Calculations on Ba2HfO4 [No. 139] with GLLB-SC yield a calculated E_g (direct) of 6.518 eV.
With revTPSS, we obtain for GeSi2 [No. 74] (-0.5% uniaxial strain along [010]) a strain energy E_s of 0.253 meV/atom and a σ_uniaxial (tensile > 0) of -0.749 GPa.
With HSE06, we obtain for AsLi2Rb [No. 166] (on the lattice of RbLi2Sb) a calculated band gap E_g of 1.0 eV.
With rMS-RPBEl, we obtain for Al4PSb3 [R3m] a calculated E_g (direct) of 0.748 eV.